Simulation summary

ordered Bi₂Se₀.₅Te₂.₅ [Cm] by rVV10 => mean distance from the Bi site to its first shell of neighbours 3.139 Å
Au₂Ag₃In₅Bi₂ [Cm] by PBEsol => mean distance from the Bi site to its first shell of neighbours 3.392 Å
Bi₄O₃S₃ [C2] by PBE+D3(BJ) => mean distance from the Bi site to its first shell of neighbours 2.277 Å
Na₂H₂BiI [Pm] by PBE => mean distance from the Bi site to its first shell of neighbours 1.862 Å
Bi₂SSeTe [R3m] by PBE+D3(BJ) (remark: doubtful: the result may have an error that comes from the set-up or the analysis) => mean distance from the Bi site to its first shell of neighbours 2.954 Å
ordered Bi₂Se₁.₅Te₁.₅ [Pm] by PBE+D3(BJ) => mean distance from the Bi site to its first shell of neighbours 3.067 Å
ordered Bi₂S₁.₅Te₁.₅ [C2/m] by r²SCAN+rVV10 => mean distance from the Bi site to its first shell of neighbours 2.931 Å